{"formula": "SrSnTeO6", "sg": "No. 149", "xc": "r²SCAN", "remark": "signs depend on the cell's orientation", "piezoelectric stress coefficient (e14) [C/m²]": -0.04, "piezoelectric stress coefficient (e22) [C/m²]": 0.17}